{"formula": "F6FeSn(110) surface", "sg": "P-1", "case": "terminated by F over 2 F", "xc": "r2SCAN+U", "outer atoms move out from slab middle (F) [Å]": 0.01}
{"formula": "RbMnF4·H2O(101) surface", "sg": "C2/c", "case": "terminated by Rb over FH", "xc": "r2SCAN+U", "outer atoms move out from slab middle (Rb) [Å]": -0.16}
{"formula": "Mg5Se4Te(100) surface", "sg": "I-4m2", "case": "terminated by Mg5Se4Te over Mg5Se4Te", "xc": "r2SCAN+rVV10", "outer atoms move out from slab middle (Se) [Å]": 0.08, "outer atoms move out from slab middle (Te) [Å]": 0.40}
{"formula": "NbPSi(101) surface", "sg": "P4/nmm", "case": "terminated by P over Si", "xc": "r²SCAN", "outer atoms move out from slab middle (P) [Å]": -0.25}
{"formula": "OSc4(010) surface", "sg": "Cmce", "case": "terminated by Sc over Sc and O", "xc": "r²SCAN", "outer atoms move out from slab middle (Sc) [Å]": -0.07}
{"formula": "half-Heusler BiNiZr(100) surface", "case": "terminated by half a plane of Ni over ZrBi", "xc": "r²SCAN", "outer atoms move out from slab middle (Ni) [Å]": -0.51}
{"formula": "HgK6Se4(10-10) surface", "sg": "P63mc", "case": "terminated by K over 2 K", "xc": "r2SCAN+rVV10", "outer atoms move out from slab middle (K) [Å]": -0.28}
{"formula": "LaIr2Ga2", "sg": "I4/mmm", "case": "(001) surface, ending in half a plane of La over Ga", "xc": "r²SCAN", "outer atoms move out from slab middle (La) [Å]": -0.48}
{"formula": "C16H20CoN14S2(010) surface", "sg": "P-1", "case": "terminated by H (out of 3 H) over 2 H (out of H2N2), C (out of CH), C, H (out of CH), 2 N (out of H2N2), 2 H (out of 3 H) and CHN", "xc": "r2SCAN+rVV10", "outer atoms move out from slab middle (H) [Å]": -0.05}
{"formula": "cubic Laves phase EuRh2(311) surface", "case": "terminated by half a plane of Rh over Eu", "xc": "r²SCAN", "outer atoms move out from slab middle (Rh) [Å]": -0.30}
{"formula": "Ba3O7Ti2(010) surface", "sg": "Fmm2", "case": "terminated by BaO over TiO2", "xc": "r²SCAN", "outer atoms move out from slab middle (Ba) [Å]": -0.01, "outer atoms move out from slab middle (O) [Å]": -0.02}
{"formula": "Bi2O4Pd(110) surface", "sg": "P4/ncc", "case": "terminated by half a plane of Bi over 2 O", "xc": "r²SCAN", "outer atoms move out from slab middle (Bi) [Å]": -0.52}